First-principles data

r2SCAN + Boltzmann transport gives tetragonal Al₄Ca (I4/mmm, No. 139) (remark: this method missed its lab check) a phonon-limited resistivity at 673 K (along a) of 43.0 μΩ cm, a phonon-limited resistivity at 673 K (along c) of 108 μΩ cm and a phonon-limited resistivity at 673 K (averaged over directions) of 53.8 μΩ cm.

r2SCAN gives an interstitial oxygen atom in cubic Al (Fm3̄m, No. 225) (most stable position, O coordination: 4 Al) a shortest O-Al distance of 1.87 Å and a distance of O from the nearest ideal Al site of 1.73 Å.

LDA predicts that tetragonal (P42/nmc) HfO₂ doped with 3.12 at.% Te (cation basis) (zero external stress, random alloy modelled by one Hf₃₁TeO₆₄ SQS) (remark: the same calculation in r2SCAN+rVV10 missed its lab check; the cell is held, and may deform if free; linear only in small fields; functionals disagree widely) has a mean static permittivity (at fixed strain) of 59.6, a lowest principal static permittivity (at fixed strain) of 20.8, a middle principal static permittivity (at fixed strain) of 74.9 and a highest principal static permittivity (at fixed strain) of 83.2.

r2SCAN on r2SCAN+rVV10 geometries predicts that the reaction Si-C + H2O → Si-OH + H-C of one molecule with one Si-C bond in amorphous hydrogenated silicon carbide (a-SiC:H) containing 42 at.% hydrogen (Si₄₀C₄₄H₆₀ model) (attack at Si in 4-fold C coordination, breaking a typical 1.88 Å bond to C, which has 2 H and 2 Si nearest neighbors and bond angles of 107°, 108° and 111° with that bond) (remark: not checked against measurements; the glass is a bond-switching model) has an energy of the molecule beside the bond before it reacts (relative to the free gas and the empty glass) of -0.25 eV.

harmonic transition-state theory on RPBE//rev-vdW-DF2 gives the reaction Ti(CH3)2Cp2* + H* → Ti(CH3)Cp2* + CH4* on Si-terminated C54-TiSi2(111) a log10 of the forward rate constant in s⁻¹ (200 °C, per site at unit coverages) of 2.3, a log10 of the forward rate constant in s⁻¹ (300 °C, per site at unit coverages) of 4.1, a log10 of the forward rate constant in s⁻¹ (400 °C, per site at unit coverages) of 5.4 and a log10 of the backward rate constant in s⁻¹ (300 °C, per site at unit coverages) of -6.4.

r2SCAN+rVV10 gives one Pt atom on free-standing single-layer trigonal-prismatic (1H) MoS₂ with one top-face S vacancy, at 6% biaxial tensile strain (adsorbed from above) (remark: this method missed its lab check) a height above the sheet's mid-plane of 1.62 Å.

PBEsol with a finer k-mesh on r2SCAN+rVV10 geometries predicts that a shorted MIM structure with nickel-terminated NiAl(001) plates and a (001)-oriented P4mm BaTiO₃ insulator (thickness 17 cation planes, terminated by TiO₂, NiAl in the CsCl structure strained to match the ferroelectric, abrupt junctions, single-domain state) (remark: the same calculation in r2SCAN+rVV10 missed its lab check; carriers spilled into the film in r2SCAN+rVV10, so barriers and fields reflect a pinned band edge, not the interface; includes any change in the interface's bonding) has a change in the electron barrier on polarization switching (pointing away from the electrode minus toward it) of 0.33 eV.

r2SCAN+rVV10 gives the etch step (*O)2SiF2 + HBr(g) → (*O)SiBrF2 + *OH (HBr breaking the Si-O back bond; once the site has reacted with 1 HF) on amorphous SiO2 with 4.1 OH per nm² (at the Si that starts bonded to F at 1.57, F at 1.58, O at 1.60 and O at 1.61 Å, whose 1.61 Å bond breaks, 1.45 nm² cell) (remark: one patch of a glass that a learned potential made; one site of one small amorphous model; the surface is metastable, as it has a lower form; charges from the smooth valence density) a Bader charge of the reacting Si atom at the transition state of 3.22 e, a Bader charge of the reacting O atom at the transition state of -1.56 e, a Bader charge of the reacting Br atom at the transition state of -0.63 e and a Bader charge of the reacting H atom at the transition state of 0.62 e.